Formula & Symmetry & Functional & Result \\
\hline
MnNbTe$_5$ & P2$_1$/m, No. 11 & r²SCAN+rVV10 & exfoliation energy (E$_{exf}$) 24.2 meV/Å^2; E$_{exf}$ per atom 74 meV per atom; single-layer electronic density of states at the Fermi energy 0.26 per eV per atom; single-layer band overlap 0.38 eV; monolayer work function 4.46 eV \\
AgSeO3 & P21/m & r²SCAN+rVV10 & exfoliation energy (E$_{exf}$) 32.9 meV/Å^2; E$_{exf}$ per atom 65 meV per atom; single-layer electronic density of states at the Fermi energy 0.40 per eV per atom; monolayer work function 6.05 eV; net magnetisation M of the isolated layer 0.45 μB per formula unit \\
GeS & Imm2, No. 44 & r²SCAN+rVV10 & exfoliation energy (E$_{exf}$) 14.8 meV/Å^2; E$_{exf}$ per atom 59 meV per atom; E$_{exf}$ (lower-energy stacking) 27.0 meV/Å^2; ionisation energy I of the free-standing layer 5.33 eV; depth of the monolayer conduction band minimum below the vacuum level 3.35 eV \\
Ba$_2$SrCu & Cmcm, No. 63 & r²SCAN+rVV10 & exfoliation energy (E$_{exf}$) 46.3 meV/Å^2; E$_{exf}$ per atom 286 meV per atom; single-layer electronic density of states at the Fermi energy 1.10 per eV per atom; monolayer work function 2.59 eV; monolayer thickness excluding van der Waals radii 4.16 Å \\
Na$_2$MoO$_2$F$_4$·H$_2$O & P2$_1$2$_1$2$_1$, No. 19 & r²SCAN+rVV10 & exfoliation energy (E$_{exf}$) 24.9 meV/Å^2; E$_{exf}$ per atom 31 meV per atom; interlayer binding energy without relaxation of the isolated layer 29.9 meV/Å^2; ionisation energy I of the free-standing layer 8.14 eV \\
PbLa2Br2 & P-3m1 & r²SCAN+rVV10 & exfoliation energy (E$_{exf}$) 13.7 meV/Å^2; E$_{exf}$ per atom 50 meV per atom; ionisation energy I of the free-standing layer 4.23 eV \\
LiTiCl4 & P2/m & r²SCAN+U+rVV10 & exfoliation energy (E$_{exf}$) 11.9 meV/Å^2; E$_{exf}$ per atom 44 meV per atom; ionisation energy I of the free-standing layer 6.82 eV; depth of the monolayer conduction band minimum below the vacuum level 4.81 eV; monolayer thickness excluding van der Waals radii 2.81 Å \\
Cr$_2$Te$_2$Se & R-3m, No. 166 & r²SCAN+rVV10 & exfoliation energy (E$_{exf}$) 20.6 meV/Å^2; E$_{exf}$ per atom 52 meV per atom; ionisation energy I of the free-standing layer 5.16 eV \\